Computed values

We ran r2SCAN meta-GGA on orthorhombic Ni3Cu3V2 in Pmmm and found that its spin polarisation near the Fermi level is 84.47 % and its largest spin moment on one atom is 1.804 μB.